[DFT (PBE)] ordered Ga₀.₅Al₀.₅P (space group #26), (0 1 0) surface, 6.7 Å thin film: EA = 3.96 eV